First-principles data

Compound, Space group, Method, Log moment slope with log volume, Hydrostatic bulk modulus [GPa]
HfMnCo₂Ir₂Al₂, No. 115, r2SCAN meta-GGA, 0.80, 200
Fe₃GaGe₂, No. 191, r2SCAN meta-GGA, 1.20, 127
Ca8Rh, Fm-3m, r2SCAN meta-GGA, -2.70, 19.0
quadruple perovskite Cu₃Mn₄ThO₁₂, -, r²SCAN+U, 0.66, 212